GeSiC (P1), V_Ge (q = 0) (site 1 of 4), 48 atoms per supercell, pure elements as reference by r²SCAN+SOC (remark: doubtful: it includes the strain energy of another functional's geometry) -> formation energy E_f -0.59 eV